Simulation summary

PBEsol run on MnCoNi6 [P4/mmm] finished: near-Fermi-level density of states (DOS, window half-width ≈ 0.2 eV) = 1.180 states/eV per atom, electron spin polarization in an energy window around E_F = -60.88 %, isotropic shear modulus μ (Hill approximation) = 105.8 GPa, modulus of elasticity (Hill average) = 272.4 GPa, second-order elastic constant C11 = 300.3 GPa, second-order elastic constant C12 = 171.0 GPa
LDA run on Hf₃Zr₃Al₂N₂ (hafnium zirconium aluminum nitride) [No. 38] finished: near-Fermi-level density of states (DOS, window half-width ≈ 0.2 eV) = 0.537 states/eV per atom
LDA (VWN) run on D023 Al₃Hf finished: near-Fermi-level density of states (DOS, window half-width ≈ 0.2 eV) = 0.284 states/eV per atom
r2SCAN+rVV10 run on CrPtSe4 [P-3m1] finished: near-Fermi-level density of states (DOS, window half-width ≈ 0.2 eV) = 0.311 states/eV per atom, electron spin polarization in an energy window around E_F = 37.12 %, largest local magnetic moment (spin contribution) = 3.002 Bohr magnetons